Simulation summary

Q: What does GGA-PBE give for In2GaAlO6 [Cm]?
A: The harmonic mean of the directional hole effective masses is 3.323 m_e.

Task: estimate the r²SCAN result for Al2TaNbO8 [Immm].
Answer: harmonic mean of the directional hole effective masses 1.636 m_e

Q: What does SCAN give for cubic perovskite yttrium orthoaluminate?
A: The harmonic mean of the directional hole effective masses is 0.759 m_e.

Task: estimate the GGA-PBE result for ScInO3 [Cm].
Answer: harmonic mean of the directional hole effective masses 3.286 m_e